First-principles data

Task: estimate the B3LYP-D4/C-PCM with 12 explicit outer waters result for [ScF₂(OH)(H₂O)₃](aq) (octahedral, singlet).
Answer: d_avg(Sc–F) 1.956 Å, d_avg(Sc–OH) 2.019 Å, mean scandium–oxygen distance for inner-sphere water ligands 2.273 Å, number of hydrogen bonds donated to outer-sphere water molecules 7 and no. of H-bonds accepted from outer H₂O 6